When a neutral Zn-site vacancy (V_Zn) in zinc selenide (μ_Zn at the Zn-rich limit) is calculated with r2SCAN, the unrelaxed defect formation energy is 3.95 eV and the net moment change is 0.0 μ_B. We ran r2SCAN with HSE06 band edges on Cl substituting for O (Cl_O) in Lu6WO12 in R-3 (18f lattice site located at 0.03, 0.18, 0.89) and found that its number of unpaired electrons per defect of charge +1 is 0.00 and its number of unpaired electrons per defect of charge 0 is 1.